Crystal	Case	Functional	Remark	Quadrupole coupling C_Q of ²H [MHz]	Field-gradient asymmetry η
glassy InGaZnO4	H atom (of a hydroxyl; nearest O at 0.986 and 1.78 Å; its O has Zn at 2.04 Å (which has 4 O), In at 2.29 Å (6 O), In at 2.45 Å (6 O)) at interstitial H (charge -1; as a hydroxyl; nearest metals Zn at 2.4 Å, Ga at 2.7 Å, In at 2.8 Å, In at 2.9 Å and Zn at 3.3 Å)	r2SCAN meta-GGA	such values missed their lab check, which had only other elements; a learned potential made the glass; metals trap two of the electrons, and in HSE06 such forms are almost never as stable as charge +1; includes a lasting rearrangement of the glass	0.230	0.04